Simulation summary

[GGA-PBE] Sn2V (P6_422, no. 181), +1.2% uniaxial strain parallel to [0001]: magnetic moment = 0.22 μB per atom
[GGA-PBEsol] CrN3NbTi (P-3m1, no. 164), P-3m1 ordering, 0% unlike pairs: magnetic moment = 0.37 μB per atom
[GGA-PBEsol] AgTi (Pm-3m, no. 221): magnetic moment = 0.49 μB per atom
[r2SCANh] ordered MnSe0.75Te0.25 (Pmm2, no. 25), -2.4% uniaxial strain parallel to [100]: magnetic moment = 0.00 μB per atom
[PBE+U] La3CrPbO8 (Cmcm): magnetic moment = 0.08 μB per atom
[GGA-PBE] ordered MnSe0.5Te0.5 (P-6m2, no. 187), -3.6% uniaxial strain parallel to [0001]: magnetic moment = 0.00 μB per atom
[GGA-PBE] O4TiV (P2_1/m, no. 11), (100) biaxial strain, ε = -1.5%: magnetic moment = 0.17 μB per atom
[AM05] L12 NiPt3: magnetic moment = 0.00 μB per atom
[PBE+U] LiHgMnF6 (C2/c): magnetic moment = 0.44 μB per atom
[GGA-PBE] O3PbRu (Pm-3m, no. 221): magnetic moment = 0.37 μB per atom
[r2SCAN meta-GGA] CN5V7W (Amm2, no. 38), in the unit cell of Nb7WCN5 (remark: doubtful): magnetic moment = 0.06 μB per atom
[PBE+U] Fe2O9Sb2V2 (P2_1/c, no. 14): magnetic moment = 0.00 μB per atom